Calculated properties

We ran r²SCAN+U on TlCuScF6 (space group C2) and found that its spin splitting between the valence band edges is 0.03 eV and its fully spin-polarised energy range at the bottom of the conduction band is 2.90 eV.

When RuTi3Zr2 (space group R-3m, #166) is calculated with r2SCAN, the Zr 4d orbital occupancy per atom is 3.2, the occupied Zr 4d band centre relative to EF is -1.24 eV, the Ti 3d orbital occupancy per atom is 2.9, the occupied Ti 3d band centre relative to EF is -1.34 eV, the Ru 4d orbital occupancy per atom is 7.4 and the occupied Ru 4d band centre relative to EF is -2.58 eV.

We ran r2SCAN on LiBiF6 (space group R-3) and found that its Bi 6s orbital occupancy per atom is 0.9, its occupied Bi 6s band centre relative to the VBM is -7.40 eV, its Bi 6p orbital occupancy per atom is 0.8, its occupied Bi 6p band centre relative to the VBM is -2.95 eV, its F 2p orbital occupancy per atom is 5.6 and its occupied F 2p band centre relative to the VBM is -1.00 eV.

When Sc6Sb2Te3Se (space group C2/m) is calculated with r2SCAN, the average volume per atom is 24.7 Å³/atom.

When ThNi2Si2 (space group I4/mmm) is calculated with r2SCAN, the intraband plasma frequency is 4.80 eV, the root-mean-square Fermi velocity is 5.29 ×10⁵ m/s, the product of electrical resistivity ρ and carrier mean free path λ is 11.6 ×10⁻¹⁶ Ω m², the minimum plasma energy ħω_p is 4.27 eV, the largest principal plasma frequency is 5.72 eV and the ρλ along the most favorable axis is 8.79 ×10⁻¹⁶ Ω m².

We ran r2SCAN on Tb2Ni3B6 (space group Cmmm) and found that its Tb 5d partial density of states at the Fermi level per eV per Tb atom is 0.42, its Ni 3d partial density of states at the Fermi level per eV per Ni atom is 0.46 and its B 2p partial density of states at the Fermi level per eV per B atom is 0.16.

We ran r²SCAN+rVV10 on C27H26O5S (space group P1, #1) and found that its me*[100] is 1.3 m_0, its effective electron mass at 12° to the c direction is 8.0 m_0 and its effective electron mass at 11° to the b* axis is 17 m_0.

We ran r²SCAN+U on MnInTaO6 (space group P42nm) and found that its me* (∥ ab) is 1.2 m_0 and its conduction-band effective mass along c is 4.8 m_0.

When La9Sb16Br3 (space group P63/m, #176) is calculated with r²SCAN+rVV10 shifted to the HSE06 gap, the calculated excess of the optical onset over the energy gap is 0.03 eV, the photon energy at which the direct absorption coefficient reaches 10 μm⁻¹ is 0.75 eV, the α_direct at λ = 589 nm is 78 per μm and the theoretical maximum power conversion efficiency of a 0.5 μm thick solar cell from direct absorption is 9.8 %.

When Au5RhLa8 (space group I-4, #82) is calculated with r2SCAN, the D(EF) with spin-orbit interaction is 1.15 per eV per atom.

We ran HSE06 on Ga2CuCaBa2F14 (space group C2/c, #15) and found that its calculated band-gap energy is 5.21 eV.

When C14H16MgN2O12 (space group P-1) is calculated with r²SCAN+rVV10, the O 2p orbital occupancy per atom is 4.7 and the occupied O 2p band centre relative to the VBM is -3.37 eV.

When ZnAg2Ca3 (space group P4/mmm, #123) is calculated with r2SCAN, the mean Bader charge on calcium atoms is 1.32 e, the mean Bader charge on silver atoms is -1.33 e and the mean Bader charge on zinc atoms is -1.29 e.

When In5Pd3La2 (space group Cmc21, #36) is calculated with r2SCAN, the minimum Pd–In interatomic distance is 2.76 angstrom and the minimum La–Pd interatomic distance is 2.85 angstrom.

We ran HSE06 on Sr2LaMn2O7 (space group I4mm) and found that its calculated band-gap energy is 0.00 eV.

We ran r2SCAN on Mo3WV (space group Cmcm, #63) and found that its hyperbolic bandwidth is 0.00 eV and its avg. Im ε_inter for λ from 800 to 2500 nm is 36.

We ran HSE06 on Ba2FeRuO6 (space group Fm-3m) and found that its largest magnitude of the magnetisation integrated over one Fe-centred atomic sphere is 4.00 μB, its largest magnitude of the magnetisation integrated over one Ru-centred atomic sphere is 1.61 μB and its largest magnitude of the magnetisation integrated over one O-centred atomic sphere is 0.20 μB.

When Sn2Ba2Ge (space group C2/m, #12) is calculated with r2SCAN, the unscreened plasma energy of the conduction electrons is 2.16 eV, the minimum unscreened plasma energy over polarizations is 0.99 eV, the position of the lowest plasmon resonance is 10.58 eV, the solar absorptance of an opaque sample is 51 %, the visible light transmission (VLT) through a 10 nm film is 27 % and the hyperbolic bandwidth is 0.00 eV.

We ran r2SCAN on Au3Pd4Ge (space group I4/mmm, #139) and found that its mean Bader charge on palladium atoms is -0.02 e, its mean Bader charge on gold atoms is -0.15 e and its mean Bader charge on germanium atoms is 0.52 e.

We ran r²SCAN+rVV10 on Ag4NaBr6 (space group Amm2, #38) and found that its hyperbolic bandwidth is 0.85 eV and its avg. Im ε_inter for λ from 800 to 2500 nm is 4.7.

When Al3Pd7 (space group C2/m, #12) is calculated with r2SCAN, the elastic constant C46 is -5.5 GPa.

When PdLaSr2Ba (space group P4/mmm, #123) is calculated with r2SCAN, the absorption cross section per unit volume of a small sphere in water from 400 to 700 nm is 40 μm²/μm³ and the absorption cross section per unit volume of a small sphere in water from 700 to 1350 nm is 8.4 μm²/μm³.

We ran r²SCAN+rVV10 on C18H30Ag6N4O18S2 (space group P-1, #2) and found that its elastic constant C44 is 8.0 GPa, its elastic constant C55 is 5.6 GPa, its elastic constant C66 is 4.9 GPa, its elastic constant C14 is -2.1 GPa, its elastic constant C15 is 5.9 GPa and its elastic constant C16 is -1.6 GPa.

When Zr6PTe2 (space group P-62m, #189) is calculated with r2SCAN, the D(EF) with spin-orbit interaction is 1.06 per eV per atom.